First-principles data

overall reaction MoCl4(g) + 4 SiH3N(CH3)2(g) = MoSi2(s) + 4 HN(CH3)2(g) + 2 SiCl2(g) + 4 H2(g); ωB97M(2) with measured sublimation enthalpies and rev-vdW-DF2's formation energy of the solid (remark: the same calculation in ωB97M-V missed its lab check); ΔH_r at 298 K: -0.85 eV
amorphous InGaZnO4 with 6.9 OH per nm², reaction O-H* + AlMe2(OiPr) → O-AlMe(OiPr)* + CH4 (first ligand exchange), 1.16 nm² cell; HSE06-D3(BJ)//r2SCAN+rVV10 (remark: one patch of a glass that a learned potential made; the saddle covers only part of the step); calculated E_gap (thin slab, incl. surface states, TS): 2.92 eV
polar orthorhombic (Pca21) ZrO2 with Sc on 6.25% of the cation sites and compensating vacancies on 1.56% of the O sites, (001) film at -1% biaxial strain, one quasi-random Zr30Sc2O63 cell, lowest unconstrained path found for polarization reversal in 32 formula units; LDA (remark: not checked against measurements; the path passes a structure below both polar states); switching barrier E_b: 29.8 meV per formula unit
an SnS-type monolayer of GeSe, at +4% biaxial strain, in a form with the polar displacement turned along the zigzag axis, on the polar form's lattice; LDA (remark: not checked against measurements); energy measured from that of the polar phase: 44.51 meV per 4-atom cell
bcc-Mo(211) + 1 S adatom/cell, 146 Å² surface supercell; LAK + Boltzmann transport (remark: the same calculation in r2SCAN missed its lab check); non-specularity 1 − p of electron scattering (0 if specular): 0.520; dρ/d(1/t) per surface in the thick-film limit, averaged over transport directions: 6.17 μΩ cm nm; Δρ·d per surface, thick-film limit, I ∥ [1-1-1]: 5.48 μΩ cm nm; Δρ·d per surface, thick-film limit, I ∥ [01-1]: 6.87 μΩ cm nm; diffuse scattering cross-section per defect, σ_diff: 22.8 Å²; increase in ρt over the clean surface, normalized to 1 defect per nm²: 2.71 μΩ cm nm
gas-phase dissociative ionization e⁻ + BH(NMe3) → BH⁺ + NMe3 + 2 e⁻; PBE0-D3(BJ)//ωB97X-D3(BJ) (remark: not checked against measurements; a ground state's spin is unsure); minimum energy thermochemically required for the reaction at 0 K: 10.73 eV
β-Si3N4(0001) surface with OH and NH densities of 6.0 and 6.0 nm⁻², respectively, reaction O-H* + HfCp2Me2 → O-Hf(C5H5)2Me* + CH4 (HfCp2Me2 = bis(cyclopentadienyl)dimethylhafnium), 1.50 nm² of surface per supercell; r2SCAN+rVV10 (remark: this method missed its lab check on barriers; the slab has a lower form); energy barrier with respect to the adsorbed state: 0.45 eV; TS energy relative to separated reactants: -0.25 eV
lone molybdenum atom on a free-standing one-layer 1T-PtS2 membrane with one missing S atom in the top face, adsorption from the upper side, relaxed; r2SCAN+rVV10 (remark: this method missed its lab check); Δz from the sheet mid-plane (positive upward): 1.33 Å
gaseous GaCl2(OSiH3), name: dichloro(siloxo)gallium; PBE0-D3(BJ)//ωB97X-D3(BJ) (remark: not checked against measurements); vertical IP: 11.00 eV; AIE: 10.06 eV; EA_v: 0.46 eV; adiabatic electron affinity (AEA): 1.82 eV; vertical electron detachment energy of the anion: 3.22 eV
gas-phase dissociation IrMeCl2 → IrCl2 + CH3; PBE0-D3(BJ)//ωB97X-D3(BJ) (remark: not checked against measurements); dissociation energy at 0 K: 2.38 eV
a-HfO2 with a surface OH coverage of 6.7 per nm², reaction O-H* + HfCp(NMe2)3 → O-Hf(C5H5)(NMe2)2* + HNMe2 (HfCp(NMe2)3 = (cyclopentadienyl)tris(dimethylamido)hafnium) at a full inhibitor layer of ethanethiol (bound by EtSH + OH* → C2H5S* + H2O; 3.3 per nm²), less one molecule per cell,, A = 1.19 nm², P = 10 Pa; transition-state theory on r2SCAN+rVV10 (remark: not checked against measurements; a lower path may exist; one patch of a glass that a learned potential made; with estimated vibrations); log10 of the pre-exponential factor for the reaction from the adsorbed state in s⁻¹ at 250 °C: 8.1; log10 k_fwd (k_fwd in s⁻¹, adsorbed reactant) at 250 °C: -4.6
the gas-phase dissociative electron attachment e⁻ + (CF3)2CHOH → CF3CH(O)CF3 + H⁻, parent molecule: hexafluoroisopropanol; ωB97M-V//ωB97X-D3(BJ) (remark: not checked against measurements); minimum energy thermochemically required for the reaction at 0 K: 3.86 eV
non-crystalline In–Ga–Zn oxide with [In]:[Ga]:[Zn] = 2:1:1, O atom (bonded to 3 In and 1 Ga at 1.95 to 2.44 Å), defect-free, melt-quenched sample 4; LAK on r2SCAN geometries (remark: such values missed their lab check; a learned potential made the glass); electric quadrupole coupling constant C_Q of the O-17 nucleus: 2.84 MHz
HCHO* → HCO* + H* on Cu(111); RPBE//rev-vdW-DF2 (remark: the reactant is unbound in this method, so this means little); forward activation barrier from the adsorbed reactant: 0.72 eV
pristine Ru(0001), reaction Ru(cymene)(chd) → Ru(cymene)* + chd* (Ru(cymene)(chd) = (1,3-cyclohexadiene)(p-cymene)ruthenium) at a full inhibitor layer of acetic acid (bound by AcOH → C2H3O2* + ½ H2; 7.6 per nm²), less one molecule per cell,, A = 1.57 nm², P = 10 Pa; transition-state theory on rev-vdW-DF2//r2SCAN+rVV10 (remark: not checked against measurements; a surface atom is drawn up, over an unknown barrier; from a constrained structure, not a true saddle; its electronic state is in doubt; the final products' energy is unknown; with estimated vibrations); log10(net TOF / s⁻¹) at 150 °C, without competing reactions: -85.5; log10(net TOF / s⁻¹) at 250 °C, without competing reactions: -69.7; log10(net TOF / s⁻¹) at 350 °C, without competing reactions: -58.9
Si_3≡C• defect near the interface of SiO2 on the polar faces of 4H-SiC, 0.9 Å into the 4H-SiC from interface 2, the C face, (000-1), of 4H-SiC against SiO2, Fermi level at the VBM of 4H-SiC, against H2 molecules; HSE06 (remark: one site in one model; not checked against measurements); E_form(q = +1) with respect to the H-passivated site: 2.30 eV; E_form(q = 0) with respect to the H-passivated site: 2.16 eV; E_form(q = -1) with respect to the H-passivated site: 4.03 eV
reaction Co(CH2CHCH2)(CO)3(g) + Si2H6(g) → Co(SiH3)(CO)3(g) + SiH3CH2CHCH2(g); ωB97X-D3(BJ); r(Co–C) of the reacting bond in the first reactant: 1.99 Å; Mayer bond index for the Co-C bond that reacts in the first reactant: 1.93; Hirshfeld partial charge on the Co atom of the first reactant: -0.02 e; length of the Si-Si bond of the second reactant that undergoes reaction: 2.33 Å; Mayer bond index of the reacting Si–Si bond of the second reactant: 0.95; Hirshfeld charge q(Si) at the reaction centre of the second reactant: 0.2 e
gas-phase ligand exchange Ir(C2H4)2Cp + AlCl3 → Ir(C2H4)2Cl + AlCpCl2; transition-state theory with Eckart tunneling on ωB97M-V//ωB97X-D3(BJ) (remark: not checked against measurements; in ωB97M-V at 300 °C it's limited by the products' separation, so only an upper bound; a lower saddle may exist; the pair may be trapped as a complex); log10 of the per-collision reaction probability at 100 °C in the high-pressure limit: -22.7; log10 of the per-collision reaction probability at 200 °C in the high-pressure limit: -17.6; log10 of the per-collision reaction probability at 300 °C in the high-pressure limit: -14.2; log10 of the per-collision reaction probability at 400 °C in the high-pressure limit: -11.9
cubic calcium fluoride (#225), slip by 1/2[1-10] on (111), narrowly spaced planes, interplanar spacing 0.79 Å; LDA on r2SCAN geometries (remark: not checked against measurements; the crystal is soft or unstable, so it depends on the cell's height); unstable SFE with out-of-plane relaxation only: 2583 mJ/m²
the reaction Ir(MeCp)(chd)* + O* → Ir(cyclo[CH2CHCHCHCHCH])(MeCp)* + OH* on Ir(211), chd: 1,3-cyclohexadiene; harmonic transition-state theory on rev-vdW-DF2 (remark: this method missed its lab check on barriers; a pose with a barely broken bond is lower; a much lower path may exist); 300 °C reverse rate constant per site at unit coverages, log10(k/s⁻¹): -11.0
non-crystalline In–Ga–Zn oxide with [In]:[Ga]:[Zn] = 4:2:3, O atom (bonded to 3 In; 3.46 Å from the defect) at interstitial H (charge +1; as a hydroxyl; nearest metals Zn at 2.3 Å, Zn at 2.4 Å, In at 2.7 Å, In at 2.8 Å and Ga at 2.9 Å); r2SCAN (remark: not checked against measurements; a learned potential made the glass; the structure isn't a minimum in HSE06; includes a lasting rearrangement of the glass; without the cell's charged background, about 0.2 eV higher per unit of positive charge; with the core hole its sign may differ); initial-state O 1s core-level binding energy shift relative to the O average in the defect-free film: 0.01 eV; O 1s BE shift (initial state only, same atom, defective minus pristine): 0.09 eV
hydroxylated α-cristobalite SiO2(101) (single silanols, 4.9 OH/nm²), band of the O-H stretch of OH bonded to Hf (the highest in wavenumber of 3 such; one mode per cell) at the reacting site before the step Hf-O-H* + HfCl4 → Hf-O-HfCl3* + HCl (earlier: HfCl4 binds at O-H and loses Cl as HCl, then H2O replaces the grafted group's Cl with OH, releasing HCl (three times)), computational cell 1.6 nm² in area; rev-vdW-DF2; average interatomic distance in the bonds that stretch: 0.964 Å
H atom transfer from adsorbed SiHF to the Si-terminated C54-TiSi2(111) surface, leaving SiF*; harmonic transition-state theory on RPBE//rev-vdW-DF2 (remark: the surface itself rearranges); base-10 logarithm of the forward reaction rate constant in s⁻¹ at 200 °C: 6.7; base-10 logarithm of the forward reaction rate constant in s⁻¹ at 300 °C: 7.7; base-10 logarithm of the forward reaction rate constant in s⁻¹ at 400 °C: 8.4; 300 °C reverse rate constant per site at unit coverages, log10(k/s⁻¹): 10.4
non-crystalline In–Ga–Zn oxide with [In]:[Ga]:[Zn] = 3:1:1, Zn atom (neighbours O at 1.88, 1.95 and 1.96 Å; H at 1.73 Å; nearest metal Zn at 2.89 Å; 1.73 Å from the defect) at an O vacancy holding one H (charge 0; as H on metal; the missing O was bonded to 3 In; nearest metals In at 1.9 Å, In at 2.1 Å, In at 2.5 Å, Zn at 2.6 Å and In at 3.6 Å); HSE06 on r2SCAN geometries (remark: not checked against measurements; a learned potential made the glass; the isotropic part lacks core polarization; this form is never the stable one in HSE06); Fermi contact term a_iso for ⁶⁷Zn: 8.8 MHz; ⁶⁷Zn hyperfine tensor eigenvalue closest to zero: 6.8 MHz; ⁶⁷Zn hyperfine tensor eigenvalue of second-largest magnitude: 7.9 MHz; ⁶⁷Zn hyperfine coupling A_zz (largest-magnitude principal value): 11.8 MHz
bare wurtzite ZnO(10-10), top Zn atom (originally bonded to 3 O) carrying 2 Cl and 2 N2H4 (the surface has 2 H on its O atoms), 1.34 nm² cell; r2SCAN+rVV10 (remark: a state may be metastable); QTAIM charge of the Zn atom: 1.24 e; summed ligand Bader charge: -1.07 e; displacement of the Zn atom toward the vacuum: 1.99 Å; shortest Zn–surface bond length: 1.93 Å; no. of Zn-surface bonds left: 1
the gas-phase dissociative ionization e⁻ + Si2H3 → SiHSiH + H⁺ + 2 e⁻, parent molecule: disilenyl radical; PBE0-D3(BJ)//ωB97X-D3(BJ) (remark: not checked against measurements); minimum energy thermochemically required for the reaction at 0 K: 15.78 eV
the gas-phase reaction HF + Si(NH2)3 → H + SiF(NH2)3, second reactant: a molecular model of a K centre, which is a threefold Si with an unpaired electron; surface modeled: silicon nitride; transition-state theory with Eckart tunneling on PW6B95-D3(BJ)//ωB97X-D3(BJ) (remark: not checked against measurements); log10 k_HPL at 100 °C (k in cm³/molecule/s): -18.5; log10 k_HPL at 200 °C (k in cm³/molecule/s): -17.4; log10 k_HPL at 300 °C (k in cm³/molecule/s): -16.7; log10 k_HPL at 400 °C (k in cm³/molecule/s): -16.1
amorphous In-Ga mixed oxide with a molar In-to-Ga ratio of 3:1, Ga atom (bonded to 4 O at 1.81 to 1.98 Å), defect-free, melt-quenched sample 3; HSE06 on r2SCAN geometries (remark: such values missed their lab check; a learned potential made the glass); ⁷¹Ga quadrupole coupling C_Q (eQV_zz/h): 23.3 MHz
4H-silicon carbide, Si self-interstitial (Si_{i}), spin-polarized, total moment 1 μB at charge state +1 and 0 μB at charge state 0; r2SCAN (remark: a lower state was found; one charge is never the lowest (negative U); this method missed its lab check); ε(+1/0) − E_v: 1.46 eV; E_c − ε(+1/0): 1.15 eV
non-crystalline In–Ga–Zn oxide with [In]:[Ga]:[Zn] = 1:1:2, O atom (bonded to 1 In, 1 Ga and 1 Zn; to 1 In, 1 Ga and 2 Zn without the defect; 2.82 Å from the defect) at an O vacancy (charge +2; the missing O was bonded to 2 In and 2 Zn; nearest metals Zn at 1.7 Å, In at 2.6 Å, Ga at 3.0 Å, Zn at 3.1 Å and Zn at 3.2 Å); r2SCAN (remark: not checked against measurements; a learned potential made the glass; includes a lasting rearrangement of the glass; without the cell's charged background, about 0.2 eV higher per unit of positive charge; with the core hole its sign may differ); initial-state O 1s core-level binding energy shift relative to the O average in the defect-free film: -0.23 eV; O 1s BE shift (initial state only, same atom, defective minus pristine): -0.05 eV
Zn–Sn pair (neutral atoms, isolated), lowest state found, head-on (180° c.m. scattering), c.m. energies; scalar-relativistic r2SCAN (remark: not checked against measurements); r_min(E = 1 eV): 2.004 Å; r_min(E = 3 eV): 1.856 Å; r_min(E = 10 eV): 1.622 Å; r_min(E = 30 eV): 1.377 Å; r_min(E = 100 eV): 1.111 Å; r_min(E = 300 eV): 0.877 Å
HfO2 in the tetragonal P42/nmc structure with Be replacing 3.12% of the cations, charge-balanced by vacancies on 1.56% of the O sites, coherent with the (001) plane of the polar phase at -2% biaxial strain, in its own most stable orientation, one SQS supercell (Hf31BeO63); PBEsol (remark: not checked against measurements; the tetragonal cell is distorted, and is tetragonal only on average); mean optical dielectric constant: 5.08